Simulation summary

Q: What does DFT (r2SCAN) give for the 4H-Ge(0001) surface (19.7 Å thick hydrogen-passivated film)?
A: The ionization potential (IP) is 4.40 eV.

Q: What does revTPSS give for the hexagonal CsCdBr₃(101̄0) surface (6.6 Å thin film)?
A: The ionization potential (IP) is 5.81 eV.